| Crystal | Space group | System | Method | Remark | Result |
|---|---|---|---|---|---|
| AgInTe2 | P-4m2, tetragonal | at 0.5 GPa | DFT-PBE | - | lowest optical phonon at the zone centre (negative if imaginary) 30.99 cm⁻¹ |
| ScCu3In2O6 | C2/m | +1.6% biaxial strain in the (001) plane | DFT-PBEsol | doubtful | hole mass (harmonic mean over directions) 2.558 m_e |
| Ta3C2 | P63/mmc, hexagonal | - | PET-MAD-S 1.6 (machine-learned potential) | - | volume 13.3 Å³/atom |
| cubic K3Sb | - | - | DFT-r2SCAN | - | lowest optical phonon at the zone centre (negative if imaginary) 62.24 cm⁻¹ |